Relaxed structures from a DFT study of these cases:
- tetrakis(dimethylamido)hafnium adsorbed on hydroxylated rutile SnO2(110), with 4.7 terminal OH and 4.7 bridging OH per nm²
- the reaction O-H* + Hf(NMe2)4 → O-Hf(NMe2)3* + HNMe2 (Hf(NMe2)4 = tetrakis(dimethylamido)hafnium) on hydroxylated rutile SnO2(110), with 4.7 terminal OH and 4.7 bridging OH per nm²

They can include metastable forms and reference structures, such as a clean host or a free molecule. Learned potentials proposed many of the starting structures, and made any amorphous part.

A slab (C8H48HfN4O108Sn48), relaxed in r2SCAN+rVV10 with the first 90 atoms held:
217
Lattice="11.7086 0 0 4.0184 10.9974 0 0 0 37.5" pbc="T T F"
H 0.828 0.143 6.003
H 3.453 1.976 6.006
H 6.062 3.806 6
H 8.692 5.643 6.003
H 11.317 7.475 6.007
H 13.927 9.304 6.001
O 2.922 1.295 6.444
O 5.537 3.125 6.444
O 8.164 4.962 6.444
O 10.786 6.794 6.445
O 13.402 8.622 6.445
O 4.319 10.459 6.444
H 6.565 1.755 6.693
H 9.187 3.588 6.692
H 11.807 5.422 6.694
H 2.718 7.256 6.695
H 5.341 9.089 6.694
H 7.963 10.921 6.693
O 7.095 1.01 7.107
O 9.716 2.843 7.107
O 12.337 4.676 7.109
O 3.249 6.51 7.108
O 5.871 8.343 7.108
O 8.492 10.176 7.108
O 9.669 0.12 8.24
O 12.29 1.953 8.241
O 3.202 3.786 8.242
O 5.824 5.618 8.24
O 8.445 7.452 8.241
O 11.066 9.284 8.242
Sn 2.659 1.777 8.392
Sn 5.279 3.61 8.392
Sn 7.901 5.443 8.391
Sn 10.522 7.275 8.392
Sn 13.143 9.109 8.392
Sn 4.056 10.942 8.392
Sn 8.5 1.793 8.464
Sn 11.122 3.626 8.466
Sn 2.034 5.459 8.466
Sn 4.655 7.292 8.465
Sn 7.277 9.125 8.466
Sn 9.898 10.958 8.466
O 4.719 1.633 8.638
O 7.339 3.466 8.635
O 9.961 5.299 8.638
O 12.582 7.132 8.638
O 3.494 8.965 8.635
O 6.116 10.798 8.637
O 7.262 0.776 9.745
O 9.883 2.609 9.745
O 12.504 4.442 9.746
O 3.417 6.274 9.746
O 6.038 8.107 9.745
O 8.659 9.94 9.746
O 11.658 0.071 10.449
O 5.192 3.738 10.449
O 7.813 5.57 10.449
O 2.571 1.904 10.45
O 10.434 7.403 10.45
O 13.056 9.236 10.45
Sn 1.314 0.911 11.747
O 5.114 1.058 11.712
Sn 3.936 2.744 11.747
O 7.735 2.891 11.712
Sn 6.556 4.577 11.747
O 10.356 4.724 11.713
Sn 9.178 6.41 11.747
O 12.977 6.557 11.713
Sn 11.799 8.243 11.747
O 3.89 8.39 11.713
Sn 14.42 10.076 11.748
O 6.511 10.223 11.714
Sn 7.173 0.904 11.802
Sn 9.794 2.737 11.802
Sn 12.415 4.57 11.802
Sn 3.328 6.403 11.802
Sn 5.949 8.236 11.802
Sn 8.57 10.069 11.802
O 9.226 0.759 11.857
O 11.847 2.592 11.857
O 2.76 4.425 11.858
O 5.381 6.258 11.858
O 8.002 8.091 11.858
O 10.623 9.924 11.857
O 2.657 1.782 13.054
O 5.278 3.615 13.054
O 7.899 5.448 13.054
O 10.52 7.28 13.054
O 13.141 9.114 13.054
O 4.054 10.947 13.054
O 7.125 0.98 13.857
O 9.743 2.808 13.86
O 12.362 4.637 13.853
O 3.278 6.476 13.851
O 5.898 8.308 13.851
O 8.523 10.145 13.853
Sn 11.693 0.019 15.097
O 9.641 0.166 15.051
Sn 2.607 1.853 15.094
O 12.259 1.997 15.063
Sn 5.23 3.685 15.099
O 3.179 3.83 15.059
Sn 7.849 5.517 15.095
Sn 13.707 5.511 15.149
O 5.796 5.663 15.054
Sn 10.471 7.352 15.092
O 8.416 7.498 15.056
Sn 7.241 9.179 15.148
Sn 13.093 9.185 15.095
O 11.039 9.333 15.053
Sn 5.852 0.019 15.158
O 4.668 1.7 15.208
Sn 8.465 1.844 15.165
O 7.286 3.531 15.211
Sn 11.081 3.678 15.168
O 9.907 5.366 15.196
O 12.53 7.199 15.201
Sn 4.621 7.345 15.155
O 3.443 9.03 15.2
O 6.061 10.864 15.201
O 7.208 0.864 16.485
O 9.812 2.682 16.484
O 12.462 4.51 16.455
O 3.369 6.345 16.455
O 5.988 8.185 16.46
O 8.603 10.03 16.453
O 10.376 7.49 17.149
O 11.595 0.15 17.163
O 2.529 1.967 17.159
O 5.155 3.806 17.174
O 7.761 5.629 17.158
O 13.001 9.329 17.155
O 10.308 4.794 18.222
O 5.08 1.131 18.335
O 12.931 6.619 18.26
O 3.841 8.452 18.278
O 6.461 10.289 18.286
Sn 1.276 0.963 18.432
Sn 3.894 2.799 18.428
O 7.666 2.93 18.412
Sn 6.527 4.636 18.448
Sn 9.148 6.462 18.423
Sn 11.766 8.287 18.418
Sn 14.386 10.125 18.439
Sn 9.749 2.818 18.543
Sn 12.361 4.646 18.504
Sn 3.279 6.474 18.503
Sn 5.899 8.309 18.514
Sn 8.519 10.133 18.488
Sn 7.133 0.951 18.554
O 11.825 2.634 18.664
O 2.732 4.468 18.676
O 5.354 6.299 18.683
O 7.976 8.134 18.666
O 10.595 9.957 18.66
O 9.195 0.804 18.75
O 2.681 1.75 19.799
O 5.281 3.601 19.824
O 7.944 5.421 19.791
O 10.554 7.243 19.789
O 13.177 9.047 19.771
O 4.088 10.907 19.803
H 3.208 1.003 20.198
H 5.783 2.864 20.24
H 8.524 4.68 20.173
H 11.09 6.489 20.189
H 13.708 8.289 20.167
H 4.621 10.159 20.208
O 9.602 3.453 20.45
O 8.296 10.622 20.444
O 12.067 5.118 20.454
O 3.003 6.95 20.462
O 5.633 8.779 20.471
O 6.719 1.186 20.62
H 5.901 0.648 20.728
H 11.429 4.473 20.806
H 2.464 6.268 20.888
H 5.084 8.098 20.888
H 7.839 9.924 20.932
H 9.141 2.916 21.153
H 14.368 9.544 21.84
H 12.378 8.176 22.02
H 6.711 3.848 22.065
H 4.803 2.578 22.225
H 10.312 0.231 22.338
H 3.504 1.384 22.35
H 8.154 4.803 22.394
N 12.524 10.19 22.635
C 13.969 10.229 22.598
N 8.369 2.724 22.746
C 7.568 3.941 22.737
H 10.919 8.839 22.747
C 12.011 8.85 22.806
Hf 7.398 0.872 22.853
C 4.39 1.791 22.861
N 5.362 0.765 23.143
H 10.205 3.695 23.141
H 7.981 10.196 23.377
H 10.139 2.001 23.645
C 9.554 2.921 23.57
H 14.423 9.939 23.56
H 7.188 4.19 23.74
H 4.026 2.274 23.783
H 12.307 8.413 23.773
C 8.798 10.695 23.921
H 9.545 9.942 24.18
H 9.291 3.229 24.592
H 4.355 0.072 24.866
N 7.628 0.84 24.95
H 6.205 2.372 25.14
H 13.052 10.307 25.173
C 8.518 0.061 25.767
C 6.887 1.78 25.754
H 9.278 0.688 26.264
H 7.552 2.472 26.295
H 6.282 1.267 26.52
H 11.991 10.542 26.574

A slab (C8H48HfN4O108Sn48), relaxed in r2SCAN+rVV10 with the first 90 atoms held:
217
Lattice="11.7086 0 0 4.0184 10.9974 0 0 0 37.5" pbc="T T F"
H 0.828 0.143 6.003
H 3.453 1.976 6.006
H 6.062 3.806 6
H 8.692 5.643 6.003
H 11.317 7.475 6.007
H 13.927 9.304 6.001
O 2.922 1.295 6.444
O 5.537 3.125 6.444
O 8.164 4.962 6.444
O 10.786 6.794 6.445
O 13.402 8.622 6.445
O 4.319 10.459 6.444
H 6.565 1.755 6.693
H 9.187 3.588 6.692
H 11.807 5.422 6.694
H 2.718 7.256 6.695
H 5.341 9.089 6.694
H 7.963 10.921 6.693
O 7.095 1.01 7.107
O 9.716 2.843 7.107
O 12.337 4.676 7.109
O 3.249 6.51 7.108
O 5.871 8.343 7.108
O 8.492 10.176 7.108
O 9.669 0.12 8.24
O 12.29 1.953 8.241
O 3.202 3.786 8.242
O 5.824 5.618 8.24
O 8.445 7.452 8.241
O 11.066 9.284 8.242
Sn 2.659 1.777 8.392
Sn 5.279 3.61 8.392
Sn 7.901 5.443 8.391
Sn 10.522 7.275 8.392
Sn 13.143 9.109 8.392
Sn 4.056 10.942 8.392
Sn 8.5 1.793 8.464
Sn 11.122 3.626 8.466
Sn 2.034 5.459 8.466
Sn 4.655 7.292 8.465
Sn 7.277 9.125 8.466
Sn 9.898 10.958 8.466
O 4.719 1.633 8.638
O 7.339 3.466 8.635
O 9.961 5.299 8.638
O 12.582 7.132 8.638
O 3.494 8.965 8.635
O 6.116 10.798 8.637
O 7.262 0.776 9.745
O 9.883 2.609 9.745
O 12.504 4.442 9.746
O 3.417 6.274 9.746
O 6.038 8.107 9.745
O 8.659 9.94 9.746
O 11.658 0.071 10.449
O 5.192 3.738 10.449
O 7.813 5.57 10.449
O 2.571 1.904 10.45
O 10.434 7.403 10.45
O 13.056 9.236 10.45
Sn 1.314 0.911 11.747
O 5.114 1.058 11.712
Sn 3.936 2.744 11.747
O 7.735 2.891 11.712
Sn 6.556 4.577 11.747
O 10.356 4.724 11.713
Sn 9.178 6.41 11.747
O 12.977 6.557 11.713
Sn 11.799 8.243 11.747
O 3.89 8.39 11.713
Sn 14.42 10.076 11.748
O 6.511 10.223 11.714
Sn 7.173 0.904 11.802
Sn 9.794 2.737 11.802
Sn 12.415 4.57 11.802
Sn 3.328 6.403 11.802
Sn 5.949 8.236 11.802
Sn 8.57 10.069 11.802
O 9.226 0.759 11.857
O 11.847 2.592 11.857
O 2.76 4.425 11.858
O 5.381 6.258 11.858
O 8.002 8.091 11.858
O 10.623 9.924 11.857
O 2.657 1.782 13.054
O 5.278 3.615 13.054
O 7.899 5.448 13.054
O 10.52 7.28 13.054
O 13.141 9.114 13.054
O 4.054 10.947 13.054
O 7.128 0.963 13.849
O 9.754 2.8 13.848
O 12.362 4.645 13.852
O 3.276 6.476 13.853
O 5.901 8.309 13.851
O 8.529 10.127 13.852
O 3.168 3.83 15.041
Sn 11.702 0.019 15.093
O 9.644 0.163 15.064
Sn 8.467 1.843 15.141
Sn 2.617 1.854 15.11
O 12.271 2.003 15.073
Sn 5.228 3.68 15.092
Sn 11.089 3.68 15.149
Sn 7.846 5.511 15.104
O 5.797 5.666 15.051
Sn 10.471 7.344 15.098
O 8.417 7.492 15.079
Sn 13.094 9.179 15.099
O 11.04 9.324 15.068
Sn 5.846 0.01 15.154
O 4.67 1.689 15.177
O 7.293 3.525 15.18
O 9.906 5.36 15.2
Sn 13.707 5.508 15.156
O 12.529 7.194 15.204
Sn 4.621 7.342 15.156
O 3.443 9.029 15.198
Sn 7.245 9.181 15.155
O 6.071 10.869 15.198
O 9.818 2.699 16.45
O 7.207 0.865 16.458
O 12.429 4.537 16.472
O 3.353 6.346 16.461
O 5.981 8.204 16.451
O 8.608 10.033 16.469
O 11.634 0.14 17.146
O 5.148 3.771 17.119
O 2.575 1.984 17.19
O 7.763 5.588 17.176
O 10.396 7.436 17.169
O 13.006 9.294 17.166
O 3.824 8.439 18.275
O 6.486 10.29 18.293
Sn 1.306 0.966 18.422
O 5.119 1.115 18.404
O 7.704 2.93 18.384
O 10.283 4.763 18.357
Sn 9.12 6.452 18.431
O 12.936 6.62 18.362
Sn 11.765 8.276 18.44
Sn 14.407 10.113 18.413
Sn 7.157 0.953 18.505
Sn 3.946 2.818 18.512
Sn 9.748 2.779 18.49
Sn 6.473 4.601 18.456
Sn 12.35 4.634 18.525
Sn 3.299 6.45 18.515
Sn 5.898 8.318 18.5
Sn 8.537 10.135 18.527
O 9.232 0.787 18.621
O 5.372 6.333 18.6
O 11.807 2.617 18.674
O 2.687 4.466 18.704
O 7.976 8.13 18.669
O 10.611 9.945 18.655
O 2.676 1.738 19.833
O 5.242 3.702 19.752
O 7.901 5.431 19.824
O 10.522 7.24 19.812
O 13.156 9.103 19.813
O 4.114 10.881 19.759
H 3.199 0.997 20.244
H 8.405 4.685 20.216
H 11.018 6.49 20.237
H 4.653 10.128 20.161
H 13.651 8.406 20.296
O 11.891 4.94 20.499
O 3.177 6.901 20.499
O 5.607 8.769 20.46
O 8.312 10.572 20.5
O 7.237 1.063 20.578
O 9.406 3.094 20.553
H 4.974 8.117 20.804
H 6.441 0.615 20.905
H 10.223 3.506 20.889
H 7.79 9.879 20.929
H 12.684 5.056 21.034
H 3.335 6.122 21.043
H 6.125 3.354 21.214
H 0.504 1.06 21.725
H 11.241 9.948 22.038
H 15.117 9.932 21.997
N 6.335 3.237 22.22
H 5.121 1.493 22.28
Hf 8.432 1.887 22.257
H 11.447 2.533 22.347
H 9.12 5.098 22.301
H 6.989 5.244 22.266
N 10.229 0.813 22.402
H 4.236 3.021 22.427
C 11.522 1.452 22.483
H 13.429 9.881 22.529
C 5.157 2.494 22.707
H 5.294 5.022 22.71
C 14.375 10.4 22.665
C 6.3 4.59 22.794
H 9.866 10.132 23.14
C 10.962 10.205 23.063
C 9.473 4.761 23.275
H 10.558 4.957 23.316
N 7.412 0.527 23.431
H 11.991 1.277 23.465
N 9.197 3.361 23.492
H 11.381 9.431 23.725
H 14.726 10.211 23.694
H 5.195 2.407 23.793
H 6.58 4.554 23.848
H 9.005 5.406 24.034
C 7.094 0.801 24.816
C 9.767 2.932 24.756
H 10.835 3.189 24.816
H 9.683 1.85 24.879
H 6.027 0.625 25.022
H 7.315 1.838 25.078
H 7.662 0.151 25.501
H 9.268 3.411 25.613

A slab (C8H48HfN4O108Sn48), relaxed in r2SCAN+rVV10 with the first 90 atoms held:
217
Lattice="11.7086 0 0 4.0184 10.9974 0 0 0 37.5" pbc="T T F"
H 0.828 0.143 6.003
H 3.453 1.976 6.006
H 6.062 3.806 6
H 8.692 5.643 6.003
H 11.317 7.475 6.007
H 13.927 9.304 6.001
O 2.922 1.295 6.444
O 5.537 3.125 6.444
O 8.164 4.962 6.444
O 10.786 6.794 6.445
O 13.402 8.622 6.445
O 4.319 10.459 6.444
H 6.565 1.755 6.693
H 9.187 3.588 6.692
H 11.807 5.422 6.694
H 2.718 7.256 6.695
H 5.341 9.089 6.694
H 7.963 10.921 6.693
O 7.095 1.01 7.107
O 9.716 2.843 7.107
O 12.337 4.676 7.109
O 3.249 6.51 7.108
O 5.871 8.343 7.108
O 8.492 10.176 7.108
O 9.669 0.12 8.24
O 12.29 1.953 8.241
O 3.202 3.786 8.242
O 5.824 5.618 8.24
O 8.445 7.452 8.241
O 11.066 9.284 8.242
Sn 2.659 1.777 8.392
Sn 5.279 3.61 8.392
Sn 7.901 5.443 8.391
Sn 10.522 7.275 8.392
Sn 13.143 9.109 8.392
Sn 4.056 10.942 8.392
Sn 8.5 1.793 8.464
Sn 11.122 3.626 8.466
Sn 2.034 5.459 8.466
Sn 4.655 7.292 8.465
Sn 7.277 9.125 8.466
Sn 9.898 10.958 8.466
O 4.719 1.633 8.638
O 7.339 3.466 8.635
O 9.961 5.299 8.638
O 12.582 7.132 8.638
O 3.494 8.965 8.635
O 6.116 10.798 8.637
O 7.262 0.776 9.745
O 9.883 2.609 9.745
O 12.504 4.442 9.746
O 3.417 6.274 9.746
O 6.038 8.107 9.745
O 8.659 9.94 9.746
O 11.658 0.071 10.449
O 5.192 3.738 10.449
O 7.813 5.57 10.449
O 2.571 1.904 10.45
O 10.434 7.403 10.45
O 13.056 9.236 10.45
Sn 1.314 0.911 11.747
O 5.114 1.058 11.712
Sn 3.936 2.744 11.747
O 7.735 2.891 11.712
Sn 6.556 4.577 11.747
O 10.356 4.724 11.713
Sn 9.178 6.41 11.747
O 12.977 6.557 11.713
Sn 11.799 8.243 11.747
O 3.89 8.39 11.713
Sn 14.42 10.076 11.748
O 6.511 10.223 11.714
Sn 7.173 0.904 11.802
Sn 9.794 2.737 11.802
Sn 12.415 4.57 11.802
Sn 3.328 6.403 11.802
Sn 5.949 8.236 11.802
Sn 8.57 10.069 11.802
O 9.226 0.759 11.857
O 11.847 2.592 11.857
O 2.76 4.425 11.858
O 5.381 6.258 11.858
O 8.002 8.091 11.858
O 10.623 9.924 11.857
O 2.657 1.782 13.054
O 5.278 3.615 13.054
O 7.899 5.448 13.054
O 10.52 7.28 13.054
O 13.141 9.114 13.054
O 4.054 10.947 13.054
O 7.122 0.977 13.849
O 9.741 2.81 13.848
O 12.365 4.644 13.848
O 3.28 6.477 13.851
O 5.899 8.308 13.853
O 8.518 10.139 13.851
O 9.642 0.166 15.044
O 12.261 1.997 15.045
O 3.176 3.833 15.047
O 5.797 5.663 15.046
O 8.416 7.496 15.049
O 11.041 9.331 15.047
Sn 11.694 0.02 15.101
Sn 2.606 1.854 15.097
Sn 5.228 3.686 15.099
Sn 11.086 3.679 15.15
Sn 7.848 5.518 15.098
Sn 10.47 7.353 15.095
Sn 13.093 9.185 15.098
Sn 5.843 0.013 15.154
O 4.666 1.7 15.194
Sn 8.465 1.845 15.154
O 7.287 3.531 15.196
O 9.908 5.365 15.196
Sn 13.71 5.515 15.154
O 12.53 7.199 15.192
Sn 4.623 7.346 15.16
O 3.443 9.031 15.197
Sn 7.239 9.177 15.163
O 6.062 10.864 15.195
O 12.453 4.511 16.447
O 7.213 0.849 16.455
O 9.831 2.683 16.454
O 3.367 6.354 16.459
O 5.984 8.179 16.468
O 8.611 10.013 16.455
O 10.38 7.483 17.15
O 11.601 0.147 17.161
O 2.516 1.984 17.154
O 5.14 3.82 17.159
O 7.755 5.645 17.158
O 13.009 9.315 17.158
O 12.917 6.617 18.242
O 6.46 10.288 18.247
O 5.064 1.125 18.256
O 7.684 2.955 18.279
O 10.306 4.784 18.268
O 3.845 8.453 18.306
Sn 1.282 0.961 18.432
Sn 3.9 2.796 18.431
Sn 6.52 4.628 18.44
Sn 9.145 6.46 18.423
Sn 11.766 8.295 18.424
Sn 14.386 10.126 18.446
Sn 7.121 0.976 18.51
Sn 9.745 2.808 18.508
Sn 12.366 4.641 18.496
Sn 3.272 6.478 18.515
Sn 5.903 8.309 18.535
Sn 8.515 10.145 18.509
O 9.198 0.803 18.677
O 11.821 2.635 18.67
O 2.732 4.467 18.66
O 5.351 6.302 18.697
O 7.985 8.133 18.667
O 10.592 9.965 18.673
O 2.689 1.747 19.792
O 5.308 3.572 19.799
O 7.942 5.404 19.795
O 10.559 7.228 19.782
O 13.163 9.07 19.797
O 4.086 10.91 19.797
H 3.238 0.994 20.185
H 5.838 2.82 20.203
H 8.478 4.65 20.193
H 11.096 6.478 20.182
H 13.686 8.307 20.198
H 4.626 10.173 20.215
O 6.844 1.444 20.466
O 9.485 3.296 20.464
O 12.111 5.131 20.454
O 2.902 6.911 20.459
O 5.728 8.881 20.463
O 8.249 10.672 20.451
H 2.285 6.246 20.804
H 6.28 0.769 20.872
H 8.949 2.616 20.897
H 11.584 4.449 20.894
H 7.654 10.04 20.889
H 5.515 8.207 21.148
H 4.801 5.776 21.603
H 10.448 8.671 21.697
H 6.556 5.781 21.784
H 1.52 0.804 22.006
H 9.497 6.304 22.005
C 5.617 5.932 22.317
H 4.595 10.396 22.518
C 10.045 8.902 22.69
H 9.77 9.958 22.695
H 3.468 7.549 22.833
C 1.313 0.131 22.851
N 5.569 7.27 22.885
H 3.885 1.058 22.976
C 9.21 6.663 23.003
N 8.894 8.079 23.001
H 5.527 5.159 23.096
H 8.343 6.067 23.317
N 6.53 10.475 23.322
H 10.851 8.751 23.424
H 0.852 0.744 23.641
C 4.297 7.524 23.551
Hf 7.02 8.533 23.608
H 10.034 6.431 23.693
C 3.5 0.43 23.793
H 4.311 8.496 24.064
H 8.375 10.911 24.244
H 4.077 6.762 24.311
H 3.083 1.095 24.563
H 8.519 6.864 25.735
N 7.019 8.332 25.654
H 5.532 9.783 25.957
C 7.848 7.412 26.399
C 6.13 9.066 26.526
H 7.246 6.675 26.953
H 8.471 7.938 27.139
H 5.439 8.399 27.066
H 6.689 9.631 27.288

A slab (C8H48HfN4O108Sn48), relaxed in r2SCAN+rVV10 with the first 90 atoms held:
217
Lattice="11.7086 0 0 4.0184 10.9974 0 0 0 37.5" pbc="T T F"
H 0.828 0.143 6.003
H 3.453 1.976 6.006
H 6.062 3.806 6
H 8.692 5.643 6.003
H 11.317 7.475 6.007
H 13.927 9.304 6.001
O 2.922 1.295 6.444
O 5.537 3.125 6.444
O 8.164 4.962 6.444
O 10.786 6.794 6.445
O 13.402 8.622 6.445
O 4.319 10.459 6.444
H 6.565 1.755 6.693
H 9.187 3.588 6.692
H 11.807 5.422 6.694
H 2.718 7.256 6.695
H 5.341 9.089 6.694
H 7.963 10.921 6.693
O 7.095 1.01 7.107
O 9.716 2.843 7.107
O 12.337 4.676 7.109
O 3.249 6.51 7.108
O 5.871 8.343 7.108
O 8.492 10.176 7.108
O 9.669 0.12 8.24
O 12.29 1.953 8.241
O 3.202 3.786 8.242
O 5.824 5.618 8.24
O 8.445 7.452 8.241
O 11.066 9.284 8.242
Sn 2.659 1.777 8.392
Sn 5.279 3.61 8.392
Sn 7.901 5.443 8.391
Sn 10.522 7.275 8.392
Sn 13.143 9.109 8.392
Sn 4.056 10.942 8.392
Sn 8.5 1.793 8.464
Sn 11.122 3.626 8.466
Sn 2.034 5.459 8.466
Sn 4.655 7.292 8.465
Sn 7.277 9.125 8.466
Sn 9.898 10.958 8.466
O 4.719 1.633 8.638
O 7.339 3.466 8.635
O 9.961 5.299 8.638
O 12.582 7.132 8.638
O 3.494 8.965 8.635
O 6.116 10.798 8.637
O 7.262 0.776 9.745
O 9.883 2.609 9.745
O 12.504 4.442 9.746
O 3.417 6.274 9.746
O 6.038 8.107 9.745
O 8.659 9.94 9.746
O 11.658 0.071 10.449
O 5.192 3.738 10.449
O 7.813 5.57 10.449
O 2.571 1.904 10.45
O 10.434 7.403 10.45
O 13.056 9.236 10.45
Sn 1.314 0.911 11.747
O 5.114 1.058 11.712
Sn 3.936 2.744 11.747
O 7.735 2.891 11.712
Sn 6.556 4.577 11.747
O 10.356 4.724 11.713
Sn 9.178 6.41 11.747
O 12.977 6.557 11.713
Sn 11.799 8.243 11.747
O 3.89 8.39 11.713
Sn 14.42 10.076 11.748
O 6.511 10.223 11.714
Sn 7.173 0.904 11.802
Sn 9.794 2.737 11.802
Sn 12.415 4.57 11.802
Sn 3.328 6.403 11.802
Sn 5.949 8.236 11.802
Sn 8.57 10.069 11.802
O 9.226 0.759 11.857
O 11.847 2.592 11.857
O 2.76 4.425 11.858
O 5.381 6.258 11.858
O 8.002 8.091 11.858
O 10.623 9.924 11.857
O 2.657 1.782 13.054
O 5.278 3.615 13.054
O 7.899 5.448 13.054
O 10.52 7.28 13.054
O 13.141 9.114 13.054
O 4.054 10.947 13.054
O 12.357 4.642 13.847
O 3.274 6.481 13.845
O 5.895 8.314 13.844
O 8.529 10.136 13.847
O 7.13 0.97 13.852
O 9.749 2.799 13.853
O 9.642 0.164 15.049
O 3.172 3.832 15.029
O 5.797 5.67 15.027
Sn 11.696 0.021 15.097
Sn 2.614 1.857 15.104
O 12.266 2 15.061
Sn 5.231 3.685 15.094
Sn 7.843 5.513 15.108
Sn 13.707 5.509 15.148
Sn 10.468 7.349 15.097
O 8.413 7.493 15.057
Sn 7.242 9.18 15.142
Sn 13.093 9.183 15.099
O 11.04 9.33 15.052
Sn 5.853 0.018 15.16
O 4.669 1.693 15.174
Sn 8.465 1.843 15.164
O 7.293 3.528 15.177
Sn 11.08 3.677 15.161
O 9.902 5.363 15.192
O 12.528 7.198 15.193
Sn 4.622 7.344 15.152
O 3.443 9.032 15.192
O 6.065 10.868 15.194
O 12.447 4.521 16.445
O 3.363 6.352 16.447
O 5.985 8.198 16.445
O 8.605 10.023 16.444
O 7.209 0.863 16.479
O 9.818 2.68 16.472
O 5.161 3.795 17.115
O 10.373 7.472 17.149
O 11.607 0.151 17.153
O 2.564 1.978 17.166
O 7.742 5.602 17.174
O 13.004 9.321 17.156
O 10.299 4.784 18.237
O 5.088 1.11 18.332
O 12.929 6.628 18.267
O 3.833 8.453 18.273
O 6.475 10.29 18.278
Sn 1.297 0.973 18.414
O 7.686 2.92 18.401
Sn 9.13 6.447 18.422
Sn 11.765 8.283 18.419
Sn 14.394 10.124 18.429
Sn 3.937 2.826 18.467
Sn 9.751 2.808 18.535
Sn 6.483 4.606 18.484
Sn 12.355 4.65 18.498
Sn 3.286 6.463 18.505
Sn 5.898 8.316 18.5
Sn 8.527 10.131 18.485
Sn 7.124 0.968 18.56
O 2.697 4.476 18.639
O 5.357 6.335 18.645
O 10.601 9.949 18.643
O 9.201 0.794 18.734
O 11.826 2.63 18.652
O 7.976 8.133 18.662
O 5.239 3.662 19.732
O 2.677 1.745 19.802
O 7.937 5.418 19.812
O 10.548 7.23 19.779
O 13.178 9.065 19.793
O 4.118 10.893 19.77
H 3.202 0.997 20.195
H 8.491 4.679 20.205
H 11.082 6.479 20.184
H 13.71 8.312 20.191
H 4.653 10.143 20.177
O 9.597 3.393 20.468
O 12.06 5.103 20.456
O 3.013 6.931 20.466
O 5.638 8.785 20.463
O 8.314 10.605 20.461
H 6.025 0.376 20.712
O 6.813 0.963 20.65
H 11.415 4.461 20.799
H 2.44 6.265 20.871
H 5.072 8.114 20.87
H 7.845 9.901 20.931
H 9.297 2.714 21.118
H 5.658 3.1 21.228
H 13.471 10.92 21.53
H 11.602 9.599 21.605
H 10.837 1.003 21.654
H 10.013 8.864 21.805
H 3.582 3.468 22.06
H 5.363 5.173 22.126
C 9.982 0.599 22.205
H 4.014 1.764 22.29
N 5.658 3.082 22.274
H 7.05 4.662 22.278
C 10.848 9.328 22.346
C 4.247 2.786 22.6
C 6.034 4.466 22.625
N 9.103 1.665 22.666
Hf 7.07 1.382 22.816
H 10.378 0.008 23.045
H 10.651 3.072 22.961
H 11.283 8.557 23.001
N 10.415 10.483 23.111
C 9.834 2.594 23.518
H 8.513 9.691 23.576
H 4.068 2.874 23.669
H 5.997 4.621 23.701
H 9.174 3.377 23.894
C 9.404 10.104 24.075
H 10.281 2.081 24.381
H 9.09 10.964 24.669
N 6.801 1.976 24.771
H 9.772 9.327 24.763
H 8.326 0.503 24.962
H 5.306 3.419 25.119
C 7.679 1.135 25.582
C 5.992 2.772 25.659
H 7.103 0.462 26.233
H 8.335 1.743 26.221
H 5.388 2.14 26.331
H 6.61 3.414 26.305
